First-principles data

[TASK on r2SCAN geometries] AlN (P63mc) with O on 1.39% of the N sites (6.7×10²⁰ cm⁻³), periodic array of neutral dopants, at the undoped r2SCAN lattice, no spin-orbit coupling (remark: not checked against measurements): shift of the valence band edge on doping (aligned at the host's cores) = -0.029 eV, spectral weight kept by the valence band edge = 98 %, share of the valence band edge on O = 0.2 %, shift of the conduction band edge on doping (aligned at the host's cores) = -0.196 eV, spectral weight kept by the conduction band edge = 88 %, share of the conduction band edge on O = 4.1 %
[RPBE//rev-vdW-DF2] SiCH3 adsorbate on delta-Ni2Si(100) indexed with b < a < c, Ni termination, precovered with Si at 13.4 nm⁻², 1.05 nm² surface supercell (remark: the same calculation in rev-vdW-DF2 missed its lab check on clean surfaces): formation energy (against CH4(g), SiH4(g) and H2(g)) = 0.28 eV, change in adsorption energy from the clean surface (positive if weaker) = 0.56 eV
[HSE] AlN (aluminium nitride), Al-site vacancy next to Al-site Si (V_Al–Si_Al), charge -1, spin 1/2, about C1 symmetry, nucleus: Al with 4 N at 1.87 to 1.90 Å, 1.87 Å from the atom with the most spin, the higher in isotropic coupling's size of 2 such (remark: the isotropic part lacks core polarization): isotropic ²⁷Al hyperfine coupling a = -29.1 MHz, axial ²⁷Al hyperfine coupling b (A∥ = a + 2b) = 1.06 MHz
[rev-vdW-DF2] (101) surface of α-cristobalite SiO2 with 4.9 Q³ silanols/nm², band of the bend of OH bonded to B (mixed with the symmetric B-O stretch of OH bonded to B; the 3rd highest in wavenumber of 3 such; one mode per cell) at the reacting site before the step B-O-H* + Hf(NMe2)4 → B-O-Hf(NMe2)3* + HNMe2 (earlier: BCl3 binds at O-H and loses Cl as HCl, then H2O replaces the grafted group's Cl with OH, releasing HCl (twice)), 1.6 nm² supercell (remark: such values missed their lab check in r2SCAN+rVV10): harmonic wavenumber = 967 cm-1